{"formula": "α-cristobalite SiO2(101) slab with a surface concentration of 4.9 F atoms per nm²", "case": "ligand transfer F* + SiCl2(CH3)2 → Cl* + SiFCl(CH3)2, which hands Cl to a top Si atom (originally bonded to 3 O and 1 F), surface unit cell of 1.63 nm²", "xc": "r2SCAN+rVV10", "bond distance of the new Cl–Si bond in the final state [Å]": 2.01}